Calculated properties

r²SCAN+rVV10 predicts that a hydroxyl-terminated MgO(111) slab with 13.1 bridging OH per nm², modified by substituting F for 9.8 OH per nm² (in-plane supercell area: 0.92 nm2) (remark: from a provisional projection) has a mean F-Mg ICOHP for added F bonded to 3 Mg of -1.30 eV and a mean fluorine–magnesium bond order (ICOBI) for added fluorine bound to 3 Mg of 0.10.